Simulation summary

At the VASP (PBEsol with hybrid band edges) level, B-doped diamond (C) with a dopant concentration of 10^17.65 cm⁻³, annealed at 575 °C after growth at 900 °C and a hydrogen pressure of 10^−3 bar (remark: hydrogen from H2 or its compound with the anion, whichever gives it the lower chemical potential) shows a log10 of the holes per cm³ of 15.39, a log10 of the solubility per cm³ of 17.41 and a supersaturation of 0.101 eV. At the PBE level, tetragonal Nb<sub>4</sub>N<sub>3</sub> shows a calculated band gap of 0.00 eV. Experiment gives NbN0.75 (alloy) a band gap of 0 eV (metallic, no gap). According to PBE, the (100) surface of ScAg2In (Fm-3m) has a surface energy of 1.14 J/m2. According to PBE, MoC deposited on a bilayer of 1.8-nm-thick HfO<sub>2</sub> atop 0.7-nm-thick SiO<sub>2</sub>, with 2 Al incorporated in the capping plane has a work of separation of 5.21 J/m². According to our DFT code (PBEsol), ZrO2: monoclinic ZrO2 with 1 N, 1 Ti and 1 H added, and 1 Zr removed, in charge state −2, structure 09acce has an energy from the start of -2.41 eV. At the VASP (mBJ) level, 1.15 µm of AlIn3P4, doped to 1e15 cm⁻³ (remark: an upper limit) shows a log10 of the tunnelling current at breakdown of -20 A/cm². At the BEEF-vdW level, IrPd2Zn3 (Cmmm) shows a net magnetic moment of 0.00 μB/atom. At the DFT code (PBE-D3) level, SiHF2[N(CH3)2] at 450 °C shows a saddle energy on oxide of 0.16 eV, a reaction energy on oxide of -0.54 eV, a log10 of the selectivity for oxide of 2.76, a log10 of the exposure that coats the hole, in Pa·s of 3.25 and a log10 of the slower surface's coated share of -2.27.